Relaxed structures from a DFT study of a regular Si-N bond near the interface of Si3N4 on the polar faces of Al0.25Ga0.75N

They can include metastable forms and reference structures, such as a clean host or a free molecule. Learned potentials proposed many of the starting structures, and made any amorphous part.

A reaction's end (Al20Ga55H23N146Si50), relaxed in r2SCAN:
294
Lattice="11.4786 0 0 -0.4415 11.4701 0 -0.3003 -0.2072 23.7841" pbc="T T T"
H 7.343 10.371 0.032
N 0.075 6.644 0.542
N 10.198 1.24 0.594
N 9.197 4.453 0.692
N 7.031 2.016 0.806
N 0.743 3.526 0.837
N 6.154 5.091 0.787
N 2.152 8.939 0.842
N 10.596 9.734 0.827
N 4.336 11.105 0.804
N 1.686 0.497 0.936
N 3.96 2.759 0.921
N 3.136 5.834 0.929
N 8.346 7.423 0.925
N 5.27 8.075 0.921
N 7.497 10.455 1.025
Ga 8.797 2.504 1.25
Ga 10.181 7.903 1.329
Al 9.271 11.02 1.349
Ga 6.573 0.314 1.442
Al 0.385 1.708 1.43
Ga 2.602 4.118 1.414
Ga 10.973 4.906 1.421
Ga 1.823 7.077 1.367
Al 0.875 10.244 1.408
Ga 3.424 0.942 1.468
Ga 5.793 3.255 1.467
Ga 7.889 5.628 1.475
Al 4.797 6.3 1.455
Ga 7.015 8.669 1.549
Ga 3.931 9.357 1.512
N 0.39 1.773 3.322
N 8.815 2.544 3.282
N 10.99 4.869 3.328
N 10.138 7.873 3.293
N 0.892 10.119 3.317
N 9.25 10.956 3.267
N 6.554 0.234 3.389
N 3.518 0.981 3.406
N 5.709 3.358 3.405
N 2.597 4.081 3.382
N 7.859 5.584 3.392
N 4.848 6.353 3.377
N 1.762 7.139 3.366
N 3.922 9.346 3.433
N 6.972 8.638 3.459
Al 3.065 5.849 3.92
Ga 10.578 9.677 3.938
Ga 1.718 0.472 3.956
Ga 10.114 1.265 3.966
Ga 7.034 2.037 3.961
Ga 3.931 2.79 3.988
Ga 0.837 3.547 3.979
Ga 9.226 4.309 3.97
Al 6.12 5.096 3.997
Ga -0.006 6.635 3.995
Ga 8.365 7.378 3.986
Al 5.24 8.101 4.021
Al 2.16 8.883 3.996
Ga 7.479 10.456 3.986
Ga 4.373 11.168 4.048
N 3.017 5.86 5.848
N 1.717 0.476 5.916
N 10.117 1.244 5.917
N 7.008 1.973 5.926
N 3.915 2.772 5.933
N 0.797 3.563 5.931
N 9.273 4.319 5.919
N 6.128 5.068 5.877
N -0.01 6.576 5.945
N 8.359 7.383 5.921
N 5.21 8.147 5.899
N 2.181 8.87 5.899
N 10.562 9.669 5.889
N 7.441 10.471 5.936
N 4.389 11.146 5.997
Al 6.566 0.227 6.545
Ga 8.781 2.516 6.529
Ga 5.688 3.279 6.54
Ga 2.59 4.069 6.531
Al 11.003 4.819 6.53
Ga 7.896 5.58 6.507
Ga 4.789 6.338 6.524
Al 1.74 7.111 6.493
Ga 10.136 7.892 6.539
Ga 6.995 8.659 6.513
Al 3.911 9.381 6.528
Ga 3.477 0.985 6.574
Ga 0.404 1.756 6.57
Ga 0.852 10.16 6.564
Ga 9.231 10.93 6.552
N 6.548 0.221 8.445
N 11.007 4.8 8.424
N 7.84 5.565 8.44
N 1.739 7.103 8.382
N 3.935 9.337 8.416
N 3.437 1.012 8.534
N 0.432 1.709 8.54
N 8.769 2.51 8.468
N 5.643 3.293 8.497
N 2.625 4.015 8.49
N 4.838 6.324 8.481
N 10.12 7.92 8.48
N 6.956 8.632 8.455
N 0.861 10.2 8.533
N 9.225 10.92 8.502
Ga 9.212 4.322 9.03
Ga -0.026 6.611 9.03
Ga 8.328 7.369 9.02
Al 5.232 8.097 9.034
Ga 10.1 1.241 9.115
Ga 6.988 2.004 9.097
Al 3.912 2.766 9.11
Ga 0.855 3.525 9.139
Al 6.119 5.04 9.053
Ga 3.032 5.822 9.094
Ga 2.168 8.862 9.115
Ga 7.439 10.414 9.089
Ga 4.32 11.14 9.071
Al 1.733 0.463 9.177
Ga 10.572 9.7 9.198
N 9.199 4.314 10.949
N 6.135 5 10.944
N 8.348 7.384 10.928
N 5.214 8.085 10.919
N 3.91 2.767 11.009
N 2.97 5.84 11.04
N -0.014 6.642 10.95
N 7.433 10.408 11.047
N 4.264 11.047 11.009
N 1.698 0.457 11.104
N 10.073 1.294 11.057
N 7.038 1.976 11.065
N 0.824 3.495 11.136
N 2.186 8.801 11.076
N 10.565 9.756 11.215
Ga 10.969 4.865 11.523
Ga 6.467 0.162 11.594
Al 8.784 2.578 11.565
Ga 5.677 3.231 11.639
Ga 7.865 5.62 11.579
Ga 4.788 6.267 11.557
Ga 10.102 7.902 11.605
Ga 6.984 8.595 11.566
Al 3.931 9.264 11.611
Ga 3.488 0.971 11.714
Al 0.356 1.706 11.655
Al 1.672 7.068 11.672
Ga 2.609 4.057 11.786
Ga 9.13 11.023 11.758
Ga 0.954 10.113 11.862
H 0.224 1.503 13.23
H 3.766 1.139 13.298
N 6.075 -0.021 13.421
N 8.907 2.941 13.367
N 10.781 5.187 13.446
N 8.065 5.763 13.495
N 5.007 6.091 13.454
N 1.387 7.136 13.542
N 9.984 7.807 13.496
N 6.969 8.273 13.451
N 4.057 8.669 13.553
N 5.571 3.132 13.732
N 2.955 4.262 13.659
N 8.994 -0.021 13.785
N 1.612 9.817 13.788
H -0.026 4.523 13.864
Si 9.132 4.553 13.926
H 4.257 9.604 13.95
H 6.544 3.372 13.956
Si 8.384 7.406 14.002
Si 5.48 7.601 14.039
Si -0.221 6.825 14.105
Si 4.555 4.642 14.219
H 0.449 2.647 14.259
Si 2.385 8.319 14.309
H 9.306 10.959 14.326
Si 5.571 1.32 14.435
Si 8.807 1.706 14.531
Si 6.935 11.161 14.487
N 0.552 3.374 14.98
N 7.238 1.365 15.137
Si 2.17 3.885 15.115
Si 0.925 10.585 15.072
N 1.535 0.789 15.347
N 10.687 10.609 15.429
N 9.19 4.294 15.594
N 10.095 1.816 15.684
N 3.356 2.725 15.717
N 5.658 7.631 15.75
N 8.44 7.836 15.71
N 4.63 0.445 15.768
N 6.565 10.155 15.795
N -0.392 6.765 15.852
Si -0.112 0.776 16.028
Si 10.613 3.43 15.994
N 4.696 4.821 15.957
N 2.786 8.024 16.003
Si 3.006 1.167 16.155
H 9.046 5.092 16.199
N 1.945 5.239 16.236
Si 7.002 8.557 16.292
Si 9.794 7.555 16.722
N 1.273 10.014 16.728
Si 4.518 3.332 16.849
Si 4.346 7.911 16.753
Si 5.227 10.845 16.774
H 6.381 2.034 16.93
Si 0.494 5.73 16.987
Si 3.425 5.377 17.063
Si -0.393 10.172 17.067
N 11.075 4.189 17.435
N 4.209 9.558 17.39
Si 2.478 9.144 17.451
N 5.668 2.351 17.593
N -0.201 0.294 17.733
H 6.792 6.045 17.675
N 10.302 8.887 17.736
N 2.571 1.339 17.814
N 9.389 6.411 17.919
N 6.779 0.094 18.03
N 4.021 6.69 17.964
N 6.998 8.715 18.003
H 8.629 2.238 18.131
N 3.462 3.985 18.066
H 1.999 0.6 18.193
N 0.597 6.712 18.434
Si 7.908 6.007 18.63
N 9.487 2.207 18.674
Si 7.287 10.309 18.698
Si 2.681 2.708 18.84
Si 10.004 3.867 18.826
Si 10.164 0.672 19.003
Si 5.886 1.272 19.031
N 8.339 4.449 19.175
Si 10.556 6.468 19.208
N 2.079 8.826 19.2
N 8.899 10.61 19.199
Si 10.079 9.273 19.428
Si 6.457 8.102 19.592
Si 4.252 6.258 19.686
Si 1.589 7.23 19.79
N 4.935 -0.046 19.856
N 1.323 2.971 19.93
N 10.907 4.912 19.899
N 3.829 2.312 20.027
N 5.419 4.91 19.995
N 2.538 5.816 20.145
N 7.493 6.864 20.093
N 9.902 7.749 20.134
N 6.43 2.486 20.222
N 4.855 7.907 20.155
N 6.604 9.741 20.177
Si 7.124 4.063 20.284
N 2.085 0.315 20.41
N -0.074 9.88 20.409
Si 1.682 10.047 20.442
Si 1.088 4.605 20.489
N 10.746 0.939 20.599
Si 4.943 3.378 20.618
Si 3.722 0.756 20.713
Si 4.764 9.748 20.678
Si 0.869 1.478 20.752
H -0.472 10.713 20.849
Si 8.707 7.367 21.306
N 0.698 7.313 21.411
H 0.114 8.15 21.368
N 3.118 9.904 21.553
Si 7.277 10.089 21.767
N 7.364 4.419 22.005
N 8.467 0.227 22.062
Si 9.951 1.258 22.241
N 0.726 4.705 22.198
N 9.569 6.043 22.218
N 8.213 8.732 22.158
N 9.93 3.062 22.341
N 4.75 3.671 22.297
N 5.536 10.156 22.276
N 4.054 0.957 22.389
H 5.5 6.228 22.419
H 7.73 0.766 22.536
N 0.55 1.666 22.466
H 2.419 2.913 22.493
Si -0.149 6.193 22.517
Si 8.921 4.446 22.692
Si 5.864 4.851 22.813
Si 4.067 10.839 22.84
Si 0.107 3.28 22.919
Si 3.729 2.517 22.991
H 1.112 1.098 23.15
H 1.939 8.712 23.605
H 10.223 9.508 23.587
H 7.984 7.372 23.696
H 4.999 7.931 23.685
